Simulation summary

interstitial hydrogen near the interface between amorphous Al2O3 and the underlying amorphous InGaZn4O7, 1.7 Å from interface 2 in a-InGaZn4O7, bonded to 1 O for q = +1 and to 2 Zn for q = -1 by HSE06 (remark: one site in one model; this method missed its lab check) -> isotropic H-1 hyperfine coupling of the atom with the most spin (charge state 0) 1231.6 MHz
Si(100)-(2×1), with one OH and one H on each dimer, and every OH on the same side of the row, Cl atom (in Cl3Hf; bonded to Hf; one of 3 alike) of the adsorbed product of the step O-H* + HfCl4 → O-HfCl3* + HCl, coverage 0.85 per nm² by HSE06 ΔSCF on r2SCAN+rVV10 geometries (remark: its lab check passed, but had no case like this; the product may have lower forms) -> core-level Cl 2p3/2 binding energy (from the vacuum level of the adsorbate-free surface, calibrated to one measured line) 203.63 eV